DFT results

Compound & Symmetry & Case & Theory & Remark & Result \\
\hline
o-hafnium dioxide & Pca2_1, #29 & La–H defect pair (La_Hf–H_i), lowest-energy configuration for each charge state & DD-r2SCAN & not checked against measurements & relaxation volume for q = -2, EF at the VBM 16.5 Å3; relaxation volume of the defect with charge -2, electron chemical potential at the CBM 12.9 Å3; ∂E^f/∂ε_biax, (001) plane, tensile ε > 0, q = -2, EF = VBM -241 meV/%; formation energy change per unit tensile strain under [100] uniaxial stress, q = -2, EF at the valence band maximum -44 meV/% \\
HfZrO4 & Pc & Sc on Hf's site next to Sr on Hf's site, an ordered alloy, in its lowest form at each charge & HSE06 hybrid DFT & the pair may not be bound; not checked against measurements & relaxation volume for q = -3, EF at the VBM 16.4 Å3; relaxation volume of the defect with charge -3, electron chemical potential at the CBM 11.2 Å3; ∂E^f/∂ε_biax, (001) plane, tensile ε > 0, q = -3, EF = VBM -264 meV/%; formation energy change per unit tensile strain under [100] uniaxial stress, q = -3, EF at the valence band maximum -10 meV/% \\
germanium-I & - & As–As defect pair (As_Ge–As_Ge), lowest-energy configuration for each charge state & r2SCAN meta-GGA & - & defect relaxation volume for q = 0 6.4 Å3; slope of the defect formation energy versus biaxial strain in the (001) plane (tensile positive) for charge state 0 -37 meV/%; rate of change of the formation energy with uniaxial-stress tensile strain along [110], q = 0, lowest value over orientations -41 meV/%; highest slope of formation energy vs. tensile strain among defect orientations, uniaxial stress along [110], charge 0 5 meV/% \\
4H-SiC & P63mc & Cl on C's site next to Ti on Si's site, in its lowest form at each charge & DD-r2SCAN & not checked against measurements & relaxation volume for q = +3, EF at the VBM 14.3 Å3; relaxation volume of the defect with charge +3, electron chemical potential at the CBM 15.8 Å3; ∂E^f/∂ε_biax, (001) plane, tensile ε > 0, q = +3, EF = VBM -623 meV/%; formation energy change per unit tensile strain under [100] uniaxial stress, q = +3, EF at the valence band maximum -249 meV/% \\
beta-Si3N4 & P63/m & Al on Si's site next to C on Si's site, in its lowest form at each charge & DD-r2SCAN & not checked against measurements & defect relaxation volume for q = 0 -0.2 Å3 \\
cubic ZnTe (zinc telluride) & F-43m, #216 & Co-on-Zn substitution (Co_Zn), lowest-energy configuration for each charge state & DD-r2SCAN & not checked against measurements & defect relaxation volume for q = 0 -1.6 Å3; slope of the defect formation energy versus biaxial strain in the (001) plane (tensile positive) for charge state 0 5 meV/%; strain coefficient of the formation energy for uniaxial stress along [110], tension positive, charge state q = 0 2 meV/% \\
CaF2 & Fm-3m & interstitial Zn, in the lowest form on its migration path & r2SCAN meta-GGA & not checked against measurements & defect relaxation volume for q = 0 21.9 Å3 \\
α-quartz SiO2 & P3221 & Sn on Si's site next to interstitial H, in its lowest form at each charge & r2SCAN meta-GGA & not checked against measurements & relaxation volume for q = +1, EF at the VBM 10.2 Å3; relaxation volume of the defect with charge +1, electron chemical potential at the CBM 25.1 Å3; ∂E^f/∂ε_biax, (001) plane, tensile ε > 0, q = +1, EF = VBM -42 meV/%; rate of change of the formation energy with uniaxial-stress tensile strain along [100], q = +1, Fermi energy at the valence band edge, lowest value over orientations -47 meV/%; strain coefficient of the formation energy (tension positive) for uniaxial loading along [100] with free lateral relaxation, most positive over orientations, charge +1, Fermi level at EV 24 meV/% \\
argutite (germanium oxide) & - & Rh-on-Ge substitution (Rh_Ge), lowest-energy configuration for each charge state & HSE06 hybrid DFT & not checked against measurements & relaxation volume for q = -1, EF at the VBM 5.2 Å3; relaxation volume of the defect with charge -1, electron chemical potential at the CBM -3.3 Å3; ∂E^f/∂ε_biax, (001) plane, tensile ε > 0, q = -1, EF = VBM -64 meV/%; formation energy change per unit tensile strain under [100] uniaxial stress, q = -1, EF at the valence band maximum -18 meV/% \\
hexagonal La2O3 & P-3m1 & Sr on La's site next to interstitial H, in its lowest form at each charge & DD-r2SCAN & the pair may not be bound; not checked against measurements & relaxation volume for q = -2, EF at the VBM 6.3 Å3; relaxation volume of the defect with charge -2, electron chemical potential at the CBM 5.3 Å3; ∂E^f/∂ε_biax, (001) plane, tensile ε > 0, q = -2, EF = VBM -159 meV/%; rate of change of the formation energy with uniaxial-stress tensile strain along [100], q = -2, Fermi energy at the valence band edge, lowest value over orientations -34 meV/%; strain coefficient of the formation energy (tension positive) for uniaxial loading along [100] with free lateral relaxation, most positive over orientations, charge -2, Fermi level at EV -24 meV/% \\
hexagonal Ti2AlC & P6_3/mmc, #194 & Cl diffusing interstitially, rate-limiting saddle for diffusion confined to the (001) plane, Cl bonded to 3 Al, 3 Ti and 1 C, with host Al atoms pushed off their ideal sites & r2SCAN meta-GGA & rough, from a coarse k-mesh & relaxation volume 10.7 Å3 \\
beta-gallia & C2/m, #12 & Ca–Zr defect pair (Ca_Ga–Zr_Ga), lowest-energy configuration for each charge state & HSEsol & not checked against measurements & relaxation volume for q = +1, EF at the VBM 18.5 Å3; relaxation volume of the defect with charge +1, electron chemical potential at the CBM 25.6 Å3 \\
zinc-blende gallium(III) arsenide & F-43m, #216 & Sb-on-Ga substitution (Sb_Ga), lowest-energy configuration for each charge state & HSE06 hybrid DFT & - & defect relaxation volume for q = 0 21.1 Å3; slope of the defect formation energy versus biaxial strain in the (001) plane (tensile positive) for charge state 0 -109 meV/%; strain coefficient of the formation energy for uniaxial stress along [110], tension positive, charge state q = 0 -53 meV/% \\
B1 tantalum monocarbide & - & Be-on-Ta substitution (Be_Ta) & RPBE & not checked against measurements & relaxation volume -2.9 Å3; formation energy sensitivity to equibiaxial tensile strain in the (001) plane, ∂E_form/∂ε 92 meV/%; formation energy change per unit tensile strain under [100] uniaxial stress 39 meV/% \\
m-zirconium oxide & - & Si–Y defect pair (Si_Zr–Y_Zr), lowest-energy configuration for each charge state & DD-r2SCAN & not checked against measurements & relaxation volume for q = -1, EF at the VBM 12.7 Å3; relaxation volume of the defect with charge -1, electron chemical potential at the CBM 12.4 Å3; ∂E^f/∂ε_biax, (001) plane, tensile ε > 0, q = -1, EF = VBM 12 meV/%; formation energy change per unit tensile strain under [100] uniaxial stress, q = -1, EF at the valence band maximum -75 meV/% \\
α-Al2O3 & R-3c & vanadium (V, which isn't a vacancy) on Al's site, in its lowest form at each charge & HSE06 hybrid DFT & not checked against measurements & relaxation volume for q = -1, EF at the VBM 7.2 Å3; relaxation volume of the defect with charge -1, electron chemical potential at the CBM -1.0 Å3 \\
zinc-blende gallium(III) phosphide & F-43m, #216 & vanadium at an interstitial site, at the lowest point of the migration energy curve & DFT (PBEsol) & not checked against measurements & defect relaxation volume for q = 0 7.1 Å3 \\
B1 magnesia & - & Ti–vacancy defect pair (Ti_Mg–V_O), lowest-energy configuration for each charge state & r2SCAN meta-GGA & not checked against measurements & defect relaxation volume for q = 0 4.4 Å3 \\
cubic indium sesquioxide & - & Mg–Ti defect pair (Mg_In–Ti_In), lowest-energy configuration for each charge state & DD-r2SCAN & not checked against measurements & defect relaxation volume for q = 0 -11.8 Å3; (dE_f/dε_∥)_min over orientations, (001) biaxial strain, tension positive, q = 0 127 meV/%; max. slope of formation energy vs. (001) biaxial tensile strain across orientational variants of the defect, charge 0 148 meV/%; rate of change of the formation energy with uniaxial-stress tensile strain along [110], q = 0, lowest value over orientations 37 meV/%; highest slope of formation energy vs. tensile strain among defect orientations, uniaxial stress along [110], charge 0 59 meV/% \\
tetragonal NbAl3 (niobium trialuminide) & I4/mmm, #139 & B diffusing interstitially, highest-energy TS for 3D migration, B coordination: 3 Al + 1 Nb & r2SCAN meta-GGA & rough, from a coarse k-mesh & relaxation volume 13.6 Å3 \\
body-centered cubic niobium metal & - & substitutional S atom (S_Nb) & r2SCAN meta-GGA & the same calculation in PBEsol missed its lab check & relaxation volume -3.6 Å3; biaxial strain coefficient of the defect formation energy ((110) plane, tensile positive), lowest value over all orientations -16 meV/%; max. slope of formation energy vs. (110) in-plane biaxial tensile strain across orientational variants of the defect 53 meV/%; formation energy change per unit tensile strain under [100] uniaxial stress 12 meV/% \\
zircon-type ZrSiO4 & - & P–vacancy defect pair (P_Si–V_Si), lowest-energy configuration for each charge state & HSE06 hybrid DFT & not checked against measurements & relaxation volume for q = -3, EF at the VBM 11.6 Å3; relaxation volume of the defect with charge -3, electron chemical potential at the CBM -1.6 Å3; ∂E^f/∂ε_biax, (001) plane, tensile ε > 0, q = -3, EF = VBM -169 meV/%; rate of change of the formation energy with uniaxial-stress tensile strain along [100], q = -3, Fermi energy at the valence band edge, lowest value over orientations -82 meV/%; strain coefficient of the formation energy (tension positive) for uniaxial loading along [100] with free lateral relaxation, most positive over orientations, charge -3, Fermi level at EV -79 meV/% \\
α-gallium(III) nitride & - & Sn–vacancy defect pair (Sn_Ga–V_N), lowest-energy configuration for each charge state & HSE06 hybrid DFT & not checked against measurements & relaxation volume for q = +2, EF at the VBM 7.0 Å3; relaxation volume of the defect with charge +2, electron chemical potential at the CBM 19.2 Å3; ∂E^f/∂ε_biax, (001) plane, tensile ε > 0, q = +2, EF = VBM -162 meV/%; rate of change of the formation energy with uniaxial-stress tensile strain along [100], q = +2, Fermi energy at the valence band edge, lowest value over orientations -78 meV/%; strain coefficient of the formation energy (tension positive) for uniaxial loading along [100] with free lateral relaxation, most positive over orientations, charge +2, Fermi level at EV -43 meV/% \\
rhombohedral perovskite lanthanum aluminum oxide & - & F–Mg defect pair (F_O–Mg_Al), lowest-energy configuration for each charge state & HSE06 hybrid DFT & rough, as the host's stress is far from linear; not checked against measurements & relaxation volume for q = +1, EF at the VBM 7.9 Å3; relaxation volume of the defect with charge +1, electron chemical potential at the CBM 6.4 Å3 \\